DFT results

[r2SCAN+rVV10] amorphous Si60C40 at 2.342 g/cm³ (remark: a learned potential made the glass): Young's modulus = 159 GPa, average nearest-neighbor bond length = 2.018 angstrom, energy of formation from the elements = 0.303 eV/atom, hydrostatic stress (compression positive) = -7.4 GPa
[r2SCAN+rVV10] a-Si49C40N11 (ρ = 2.613 g/cm³) (remark: a learned potential made the glass): Young's modulus = 240 GPa, average nearest-neighbor bond length = 1.914 angstrom, energy of formation from the elements = 0.00834 eV/atom, hydrostatic stress (compression positive) = -13 GPa
[r2SCAN+rVV10] a-Si77N11H12 (ρ = 2.346 g/cm³) (remark: a learned potential made the glass): Young's modulus = 114 GPa, average nearest-neighbor bond length = 2.234 angstrom, energy of formation from the elements = 0.0334 eV/atom, hydrostatic stress (compression positive) = 1.0 GPa
[r2SCAN+rVV10] amorphous Si78N22 at 2.442 g/cm³ (remark: a learned potential made the glass): Young's modulus = 139 GPa, ⟨CN⟩ = 3.75, average nearest-neighbor bond length = 2.155 angstrom, energy of formation from the elements = -0.182 eV/atom, hydrostatic stress (compression positive) = -1.7 GPa
[r2SCAN+rVV10] a-Si88C5N7 (ρ = 2.356 g/cm³) (remark: a learned potential made the glass): Young's modulus = 131 GPa, average nearest-neighbor bond length = 2.265 angstrom, energy of formation from the elements = 0.140 eV/atom, hydrostatic stress (compression positive) = -1.9 GPa
[r2SCAN+rVV10] amorphous C58Si42 at 2.475 g/cm³ (remark: a learned potential made the glass): Young's modulus = 231 GPa, average nearest-neighbor bond length = 1.873 angstrom, energy of formation from the elements = 0.377 eV/atom, hydrostatic stress (compression positive) = -8.3 GPa
[r2SCAN+rVV10] a-Si89C11 (ρ = 2.395 g/cm³) (remark: a learned potential made the glass): Young's modulus = 129 GPa, average nearest-neighbor bond length = 2.272 angstrom, energy of formation from the elements = 0.279 eV/atom, hydrostatic stress (compression positive) = -1.5 GPa
[r2SCAN+rVV10] a-C63H37 (ρ = 2.080 g/cm³) (remark: a learned potential made the glass): Young's modulus = 200 GPa, ⟨CN⟩ = 3.42, average nearest-neighbor bond length = 1.476 angstrom, energy of formation from the elements = 0.202 eV/atom, hydrostatic stress (compression positive) = 10 GPa
[r2SCAN+rVV10] a-Si28C72 (ρ = 2.486 g/cm³) (remark: a learned potential made the glass): Young's modulus = 209 GPa, ⟨CN⟩ = 3.46, average nearest-neighbor bond length = 1.731 angstrom, energy of formation from the elements = 0.487 eV/atom, hydrostatic stress (compression positive) = 0.084 GPa
[r2SCAN+rVV10] a-B41C25N25H9 (ρ = 2.313 g/cm³) (remark: a learned potential made the glass): Young's modulus = 234 GPa, ⟨CN⟩ = 3.35, average nearest-neighbor bond length = 1.515 angstrom, energy of formation from the elements = -0.284 eV/atom, hydrostatic stress (compression positive) = 3.6 GPa
[r2SCAN+rVV10] a-B25C44H31 (ρ = 2.473 g/cm³) (remark: a learned potential made the glass): Young's modulus = 368 GPa, ⟨CN⟩ = 4.24, average nearest-neighbor bond length = 1.596 angstrom, energy of formation from the elements = 0.313 eV/atom, hydrostatic stress (compression positive) = 23 GPa
[r2SCAN+rVV10] a-Si74C26 (ρ = 2.389 g/cm³) (remark: a learned potential made the glass): Young's modulus = 150 GPa, average nearest-neighbor bond length = 2.153 angstrom, energy of formation from the elements = 0.275 eV/atom, hydrostatic stress (compression positive) = -6.1 GPa
[r2SCAN+rVV10] a-Si8C92 (ρ = 3.323 g/cm³) (remark: a learned potential made the glass): Young's modulus = 712 GPa, ⟨CN⟩ = 3.94, average nearest-neighbor bond length = 1.599 angstrom, energy of formation from the elements = 0.598 eV/atom, hydrostatic stress (compression positive) = 12 GPa
[r2SCAN+rVV10] a-Si18C44N18H20 (ρ = 2.474 g/cm³) (remark: a learned potential made the glass): Young's modulus = 214 GPa, ⟨CN⟩ = 3.39, average nearest-neighbor bond length = 1.640 angstrom, energy of formation from the elements = -0.119 eV/atom, hydrostatic stress (compression positive) = 2.5 GPa
[r2SCAN+rVV10] amorphous B65Na35 oxide (remark: a learned potential made the glass): Young's modulus = 35.1 GPa, average nearest-neighbor bond length = 1.882 angstrom, energy of formation from the elements = -2.45 eV/atom
[r2SCAN+rVV10] amorphous N41Si30H29 at 2.183 g/cm³ (remark: a learned potential made the glass): Young's modulus = 103 GPa, average nearest-neighbor bond length = 1.749 angstrom, energy of formation from the elements = -0.766 eV/atom, hydrostatic stress (compression positive) = -1.4 GPa